Computed values

Calculations on PtNi2Ge3 (P4/mmm) with PBEsol yield a bulk modulus B of 155 GPa.

Calculations on SrHfSe3 (P-1) with HSE06 yield an average volume per atom of 29 Å³ per atom.

Calculations on NaBO2 (C2/c) (in the AgBO2 lattice) with r2SCAN+D3(BJ) (remark: without LO-TO splitting) yield a highest phonon wavenumber at q = 0 (without LO–TO splitting) of 1256 cm⁻¹.

Calculations on Hf2SnSe6 (P-3m1) with rev-vdW-DF2 (remark: without LO-TO splitting) yield a highest phonon wavenumber at q = 0 (without LO–TO splitting) of 253 cm⁻¹.

With rVV10, we obtain for Sc3VO4Br4 (Fmm2) (P = 6 GPa) a lowest optical phonon frequency at Γ (imaginary shown as negative) of 52.93 cm⁻¹.

Calculations on La2RhNi2 (Immm) with HSE06 yield an average volume per atom of 20 Å³ per atom.

Calculations on Ni3SnN (Pm-3m) with PBEsol+DMFT yield a maximum PM-phase persistent d-shell moment of 0.070 μB, a maximum instantaneous local moment of a d shell of 1.017 μB and an effective mass enhancement of 1.308.

With PBEsol, we obtain for Mo2Ru3RhSi2 (I4mm) (remark: doubtful: the cell and its end members may not have kept one structure) an energy of mixing ΔE_mix (reference states: MoRu2Si and MoRh2Si, both in space group P4/mmm) of -18.40 meV/atom.

With r2SCAN, we obtain for LuTaO4 (Cmc21) (in the LaTaO4 lattice) (remark: without LO-TO splitting) a highest phonon wavenumber at q = 0 (without LO–TO splitting) of 878 cm⁻¹.

Calculations on CsRbHBr (R3m) with PBEsol yield a low-frequency dielectric constant of 7.

Calculations on TaN (P63/mmc) with HSE06 yield a DOS near EF (about ±0.4 eV) of 0.121 states/eV per atom.

With HISS+SOC, we obtain for Zr3Si3N8 (R-3m) a computed minimum direct band gap of 3.235 eV.

With PBEsol, we obtain for YSc2In3S6 (C2/m) an average volume per atom of 23 Å³ per atom.

Calculations on ordered InP0.8Sb0.2 (Imm2) with r2SCAN yield an average volume per atom of 27 Å³ per atom.

With PET-MAD-S 1.6+D3(BJ) (machine-learned potential), we obtain for LaH2Br (R-3m) a lowest optical phonon frequency at Γ (imaginary shown as negative) of 42.20 cm⁻¹.

With rVV10, we obtain for ordered As2Se1.5Te1.5 (Cm) (-2% isotropic strain within the (100) plane) (remark: without LO-TO splitting) a highest phonon wavenumber at q = 0 (without LO–TO splitting) of 219 cm⁻¹.